compound & symmetry & functional & density of states within about 0.4 eV of the Fermi level [states/eV per atom] \\
\hline
La$_{5}$As$_{4}$Sb & C2/m & DFT-PBEsol & 0.214 \\
La2Rh4ZnGe3 & C222 & MS-PBEl & 0.589 \\
Ca$_{3}$Cu$_{3}$Ga$_{6}$Sn$_{2}$Si & C2 & DFT-PBEsol & 0.232 \\
Sc$_{5}$Si$_{2}$Sb & Fmmm & r2SCAN+SOC & 1.100 \\